Computed values

Task: estimate the r2SCAN meta-GGA result for Au1 In2 Pd1 (space group No. 164).
Answer: bulk resistivity × MFP, basal plane 8.331 10⁻¹⁶ Ω m² and ρ0λ along c 17.06 10⁻¹⁶ Ω m²

Q: What does DFT (PBEsol) give for Al2 Ni3 Zn1 (space group No. 123)?
A: The bulk resistivity × MFP, basal plane is 7.284 10⁻¹⁶ Ω m², the ρ0λ along c is 8.055 10⁻¹⁶ Ω m² and the isotropic Poisson ratio (VRH) is 0.334.

Q: What does r2SCAN meta-GGA give for C1 Hf2 Sn1 (space group No. 166)?
A: The bulk resistivity × MFP, basal plane is 9.438 10⁻¹⁶ Ω m² and the ρ0λ along c is 28.72 10⁻¹⁶ Ω m².

Task: estimate the r²SCAN+D3(BJ) result for Cu2 Sc1 Y1 (space group No. 123).
Answer: bulk resistivity × MFP, basal plane 10.27 10⁻¹⁶ Ω m² and ρ0λ along c 14.34 10⁻¹⁶ Ω m²

Task: estimate the DFT (PBEsol) result for LaRh2Zn3 (space group P6/mmm).
Answer: bulk resistivity × MFP, basal plane 16.19 10⁻¹⁶ Ω m², ρ0λ along c 9.084 10⁻¹⁶ Ω m², isotropic Poisson ratio (VRH) 0.350, longitudinal sound velocity vl (polycrystalline) 4.501 km/s, transverse acoustic velocity vT in polycrystalline form 2.165 km/s and Debye characteristic temperature from elastic data 281.7 K

Task: estimate the r2SCAN meta-GGA result for Al1 Au2 In1 (space group No. 123).
Answer: bulk resistivity × MFP, basal plane 7.800 10⁻¹⁶ Ω m² and ρ0λ along c 7.652 10⁻¹⁶ Ω m²

Q: What does DFT (PBEsol) give for Ag2 Ga2 La1 Sr1 (space group No. 164)?
A: The bulk resistivity × MFP, basal plane is 13.52 10⁻¹⁶ Ω m², the ρ0λ along c is 14.68 10⁻¹⁶ Ω m², the isotropic Poisson ratio (VRH) is 0.324, the longitudinal sound velocity vl (polycrystalline) is 3.288 km/s, the transverse acoustic velocity vT in polycrystalline form is 1.678 km/s and the Debye characteristic temperature from elastic data is 194.0 K.

Q: What does DFT (PBEsol) give for As2 Cu2 La1 Sr1 (space group No. 164)?
A: The bulk resistivity × MFP, basal plane is 20.61 10⁻¹⁶ Ω m², the ρ0λ along c is 186.9 10⁻¹⁶ Ω m², the isotropic Poisson ratio (VRH) is 0.235, the longitudinal sound velocity vl (polycrystalline) is 4.699 km/s, the transverse acoustic velocity vT in polycrystalline form is 2.764 km/s and the Debye characteristic temperature from elastic data is 329.5 K.